Computed values

diffusion of the interstitial Cu along the Σ13 (320)[001] symmetric tilt grain boundary in rock-salt TiN by r2SCAN (remark: not checked against measurements) => defect formation energy at the boundary minus that of the same defect in bulk TiN -6.74 eV